compound & symmetry & method & result \\
\hline
ordered Al$_{0.5}$In$_{0.5}$P & Cm, no. 8 & PBE & crystallographic density D$_{x}$ 3.614 g/cm^3; average nearest-neighbor distance 2.426 Å; cell parameter a 6.992 Å; b-axis lattice constant 12.12 Å; cell parameter along the c axis 6.631 Å; cell angle beta (conventional cell) 90.00 degrees \\
TiGa3O6 & R3 & PBEsol & crystallographic density D$_{x}$ 5.855 g/cm^3; average nearest-neighbor distance 1.943 Å; cell parameter a 5.055 Å; cell parameter along the c axis 13.57 Å; average distance d$_{avg}$ from Ga to the 6 nearest atoms 2.022 Å \\
Al1 Ga2 In3 N6 & P31m, no. 157 & PBE & crystallographic density D$_{x}$ 6.017 g/cm^3; average nearest-neighbor distance 1.986 Å; cell parameter a 5.850 Å; cell parameter along the c axis 5.540 Å; average distance d$_{avg}$ from Ga to the 4 nearest atoms 2.034 Å; average distance d$_{avg}$ from Al to the 4 nearest atoms 1.954 Å \\
Hg8 S3 Se1 Te4 & P3m1, no. 156 & LDA & crystallographic density D$_{x}$ 8.043 g/cm^3; average nearest-neighbor distance 2.608 Å; cell parameter a 8.723 Å; cell parameter along the c axis 7.175 Å; average distance d$_{avg}$ from Se to the 4 nearest atoms 2.674 Å; average distance d$_{avg}$ from S to the 4 nearest atoms 2.579 Å \\
Bi2 S1 Sb6 Se1 Te10 & Pm, no. 6 & PBE+D3(BJ) & crystallographic density D$_{x}$ 6.845 g/cm^3; average nearest-neighbor distance 3.003 Å; cell parameter a 7.356 Å; b-axis lattice constant 4.247 Å; cell parameter along the c axis 19.84 Å; cell angle beta (conventional cell) 97.09 degrees \\
Pb3ZrHf2O9 & Cm & PBEsol & crystallographic density D$_{x}$ 9.374 g/cm^3; average nearest-neighbor distance 2.106 Å; b-axis lattice constant 5.844 Å; cell parameter along the c axis 7.170 Å; cell angle beta (conventional cell) 90.55 degrees; average distance d$_{avg}$ from Hf to the 6 nearest atoms 2.086 Å \\
Cd1 Hf1 O6 Sn1 Zn1 & R3, no. 146 & PBEsol & crystallographic density D$_{x}$ 7.909 g/cm^3; average nearest-neighbor distance 2.050 Å; cell parameter a 5.401 Å; cell parameter along the c axis 14.24 Å; average distance d$_{avg}$ from Zn to the 3 nearest atoms 2.028 Å; average distance d$_{avg}$ from Cd to the 3 nearest atoms 2.174 Å \\
Au1 Pd2 Pt12 & C2/m, no. 12 & PBE & crystallographic density D$_{x}$ 19.41 g/cm^3; average nearest-neighbor distance 2.797 Å; cell parameter a 4.853 Å; b-axis lattice constant 8.412 Å; cell parameter along the c axis 11.64 Å; cell angle beta (conventional cell) 97.99 degrees \\
In4Sb2AsP & P-42m & PBE & crystallographic density D$_{x}$ 5.228 g/cm^3; average nearest-neighbor distance 2.699 Å; cell parameter a 6.348 Å; cell parameter along the c axis 6.375 Å; average distance d$_{avg}$ from P to the 4 nearest atoms 2.643 Å; average distance d$_{avg}$ from Sb to the 4 nearest atoms 2.832 Å \\
As1 K1 Mg3 O3 Zn1 & Amm2, no. 38 & PBE & crystallographic density D$_{x}$ 3.118 g/cm^3; average nearest-neighbor distance 2.122 Å; cell parameter a 4.297 Å; b-axis lattice constant 6.625 Å; cell parameter along the c axis 11.24 Å; average distance d$_{avg}$ from Zn to the 2 nearest atoms 2.008 Å \\
Cd1 Se2 Te2 Zn3 & Cmm2, no. 35 & r2SCAN & crystallographic density D$_{x}$ 5.528 g/cm^3; average nearest-neighbor distance 2.551 Å; cell parameter a 8.490 Å; b-axis lattice constant 8.539 Å; cell parameter along the c axis 5.980 Å; average distance d$_{avg}$ from Te to the 4 nearest atoms 2.667 Å \\
CuAu-ordered GaSb$_{0.5}$As$_{0.5}$ & - & PBE & crystallographic density D$_{x}$ 5.203 g/cm^3; average nearest-neighbor distance 2.564 Å; average distance d$_{avg}$ from Sb to the 4 nearest atoms 2.652 Å; average distance d$_{avg}$ from As to the 4 nearest atoms 2.535 Å \\
Hf1 O8 Si2 Sn1 & I$\bar{4}$m2, no. 119 & PBE & crystallographic density D$_{x}$ 6.046 g/cm^3; average nearest-neighbor distance 1.724 Å; cell parameter a 6.608 Å; cell parameter along the c axis 6.055 Å; average distance d$_{avg}$ from Hf to the 8 nearest atoms 2.190 Å; average distance d$_{avg}$ from Sn to the 8 nearest atoms 2.214 Å \\
C2 Ge4 Pb1 Si4 Sn1 & Cm, no. 8 & r2SCAN & crystallographic density D$_{x}$ 5.323 g/cm^3; average nearest-neighbor distance 2.228 Å; cell parameter a 16.75 Å; b-axis lattice constant 3.785 Å; cell parameter along the c axis 7.595 Å; cell angle beta (conventional cell) 102.7 degrees \\
Ba1 Eu1 O6 Ti2 & I$\bar{4}$2m, no. 121 & LDA & crystallographic density D$_{x}$ 6.809 g/cm^3; average nearest-neighbor distance 2.083 Å; cell parameter a 5.479 Å; cell parameter along the c axis 7.815 Å; average distance d$_{avg}$ from Eu to the 8 nearest atoms 2.643 Å; average distance d$_{avg}$ from Ba to the 8 nearest atoms 2.706 Å \\
Cd4 O1 S3 & Pm$\bar{3}$m, no. 221 & PBEsol & crystallographic density D$_{x}$ 6.447 g/cm^3; average nearest-neighbor distance 2.625 Å; cell parameter a 5.250 Å; average distance d$_{avg}$ from O to the 6 nearest atoms 2.625 Å; average distance d$_{avg}$ from S to the 6 nearest atoms 2.625 Å \\